DFT results

MgCu3B in Amm2; DFT (PBEsol) (remark: without LO-TO splitting); highest phonon wavenumber at q = 0 (without LO–TO splitting) 529 1/cm